Computed values

| Compound | Symmetry | Theory | Volume [Å³/atom] |
|---|---|---|---|
| YMn2PN | Cmcm | r²SCAN | 13.9 |